DFT results

[r2SCAN+rVV10] free-standing (111) slab of monoclinic (P21/c) Hf0.5Zr0.5O2 with 8 cation layers, interleaved Hf and Zr atomic planes, adsorbate-free (remark: not checked against measurements): effective coordination number in cation layer 1 from the surface, averaged over both faces = 5.55, effective coordination number in cation layer 2 from the surface, averaged over both faces = 6.7, effective coordination number in cation layer 3 from the surface, averaged over both faces = 6.7, effective coordination number in cation layer 4 from the surface, averaged over both faces = 6.7
[r2SCAN+rVV10] a free-standing (101) film of 12 cation layers cut from polar orthorhombic (Pca21) ZrO2, polar axis c, with 1 × (F⁻ added on the positive face and O replaced by F on the negative face) per 37 Å² cell (remark: not checked against measurements): effective coordination number in cation layer 1, counted from the positively polarized surface = 5.1, effective coordination number in cation layer 2, counted from the positively polarized surface = 6.6, effective coordination number in cation layer 3, counted from the positively polarized surface = 6.8, effective coordination number in cation layer 4, counted from the positively polarized surface = 6.7, effective coordination number in cation layer 5, counted from the positively polarized surface = 6.8, effective coordination number in cation layer 6, counted from the positively polarized surface = 6.8